Task: estimate the hybrid DFT (HSE06) result for Mg on the Ga site paired with a Ga interstitial in beta-Ga2O3 [#12] (charge +1, spin 1/2, on the Ga site with 6 O at a mean 2.00 Å, about C1 symmetry, nucleus: O with 2 Ga at 1.82 Å and 1 Mg at 2.05 Å, 2.92 Å from the atom with the most spin) (remark: this charge is never the stable one).
Answer: local p-channel spin population (PAW-sphere projection) 0.068 electrons

Q: What does hybrid DFT (HSE06) give for F on the O site paired with N on the O site in HfSiO4 [#141] (charge +1, spin 1/2, about Cs symmetry, nucleus: O with 1 Si at 1.63 Å and 2 Hf at 2.10 to 2.32 Å, 2.96 Å from the atom with the most spin, mean of 2 alike)?
A: The local p-channel spin population (PAW-sphere projection) is 0.009 electrons.

Q: What does hybrid DFT (HSE06) give for Ga on Al's site next to a vacancy of O in θ-Al2O3 [C2/m] (charge -1, spin 1/2, on the Al site with 4 O at a mean 1.77 Å and the O site with 3 Al at a mean 1.79 Å, about C1 symmetry, nucleus: O with 3 Al at 1.88 to 1.94 Å and 1 Ga at 1.99 Å, 4.54 Å from the atom with the most spin)?
A: The local p-channel spin population (PAW-sphere projection) is 0.030 electrons.

Q: What does hybrid DFT (HSE06) give for Ge on the Al site paired with Zn on the Al site in AlN (charge +1, spin 1/2, about C1 symmetry, nucleus: N with 3 Al at 1.85 to 1.89 Å and 1 Zn at 1.95 Å, 3.29 Å from the atom with the most spin)?
A: The local p-channel spin population (PAW-sphere projection) is 0.048 electrons.

Q: What does hybrid DFT (HSE06) give for Rh on Zr's site in monoclinic ZrO2 [P21/c] (charge +2, spin 3/2, about C1 symmetry, nucleus: O with 4 Zr at 2.16 to 2.32 Å, 4.81 Å from the atom with the most spin) (remark: a lower, rearranged state exists)?
A: The local p-channel spin population (PAW-sphere projection) is 0.021 electrons.

Q: What does hybrid DFT (HSE06) give for Si on the Hf site paired with Si on the Hf site in monoclinic HfO2 [#14] (charge -1, spin 1/2, about C1 symmetry, nucleus: O with 1 Si at 1.68 Å and 2 Hf at 2.10 to 2.18 Å, 1.68 Å from the atom with the most spin) (remark: this charge is never the stable one)?
A: The local p-channel spin population (PAW-sphere projection) is 0.043 electrons.

Task: estimate the hybrid DFT (HSE06) result for Ge on the Y site paired with N on the O site in C-type Y2O3 (charge -1, spin 1/2, on the Y site with 6 O at a mean 2.28 Å, about C1 symmetry, nucleus: O with 3 Y at 2.13 to 2.22 Å, 2.98 Å from the atom with the most spin) (remark: this charge is never the stable one).
Answer: local p-channel spin population (PAW-sphere projection) 0.037 electrons

Q: What does hybrid DFT (HSE06) give for C on the O site paired with the Li interstitial in alpha-quartz SiO2 (charge 0, spin 1/2, about C1 symmetry, nucleus: O with 2 Si at 1.60 Å, 2.79 Å from the atom with the most spin)?
A: The local p-channel spin population (PAW-sphere projection) is 0.013 electrons.